Simulation summary

Calculations on monoclinic Y2Bi2O (C2/m, no. 12) with HSE06 with spin-orbit coupling yield a SOC-induced band gap narrowing (HSE06) of 0.00 eV.